Calculated properties

Crystal  Symmetry  Case  Method  Remark  Principal ⁶⁹Ga hyperfine value (smallest in size) [MHz]  Principal ⁶⁹Ga hyperfine value (middle in size) [MHz]  Principal ⁶⁹Ga hyperfine value (largest in size) [MHz]
wurtzite GaN  P63mc  Mn on Ga's site next to Zn on Ga's site, charge +1, spin 1, about Cs symmetry, nucleus: Ga with 4 N at 1.93 to 2.03 Å, 3.2 Å from the atom with the most spin  DFT-HSE06  the isotropic part lacks core polarization  22.4  22.5  27.1
beta-Ga2O3  C2/m  Ca on Ga's site next to Hf on Ga's site, charge +1, spin 1/2, on the Ga site with 6 O at a mean 2.00 Å and the Ga site with 6 O at a mean 2.00 Å, about C1 symmetry, nucleus: Ga with 6 O at 1.93 to 2.07 Å, 2.07 Å from the atom with the most spin  DFT-HSE06  the isotropic part lacks core polarization  -42.8  -43.8  -45.1